First-principles data

MACE-MPA-0 (machine-learned potential) gives MgAl2HfO6 (magnesium aluminum hafnium oxide) in #51 (ordered Pmma structure with 67% unlike-atom pairs) a volume of 10 Å³/atom.
DFT (LDA) gives Mg4CdZnO6 (magnesium cadmium zinc oxide) in #10 (P = 12 GPa) a volume of 9 Å³/atom.